DFT results

With r²SCAN, we obtain for rhombohedral YSiO [#166] a hole mass (in the ab plane) of 3.0 m_e and a hole mass (along c) of 0.40 m_e. With r²SCAN, we obtain for Ni2In-type CaH2 [P63/mmc] a hole mass (in the ab plane) of 0.19 m_e and a hole mass (along c) of 2.9 m_e. With r²SCAN, we obtain for monoclinic Li$_{3}$IrO$_{4}$ [#12] a hole mass (along b) of 8.1 m_e, a hole mass (at 2° from c) of 9.5 m_e and a hole mass (at 2° from the normal to the bc plane) of 34 m_e. With r2SCAN+rVV10, we obtain for monoclinic KMgInCl$_{4}$ [#11] a hole mass (along b) of 1.2 m_e, a hole mass (at 8° from the normal to the ab plane) of 1.8 m_e and a hole mass (at 8° from a) of 7.0 m_e. With r2SCAN+rVV10, we obtain for triclinic NiSc$_{6}$Br$_{10}$ [#2] a hole mass (at 12° from b) of 1.2 m_e, a hole mass (at 21° from the normal to the bc plane) of 3.2 m_e and a hole mass (at 5° from the normal to the ab plane) of 12 m_e. With r2SCAN+rVV10, we obtain for monoclinic KSrInAs$_{2}$ [#12] a hole mass (along b) of 0.21 m_e and a hole mass (at 4° from a) of 2.3 m_e. With r²SCAN, we obtain for monoclinic Na$_{2}$Ru(NO)(NO$_{2}$)$_{4}$(OH)·2H$_{2}$O [#12] a hole mass (along b) of 1.3 m_e and a hole mass (along c) of 2.6 m_e. Calculations on rhombohedral CsTlGa$_{2}$Br$_{8}$ [#148] with r2SCAN+rVV10 yield a hole mass (in the ab plane) of 1.8 m_e and a hole mass (along c) of 7.5 m_e.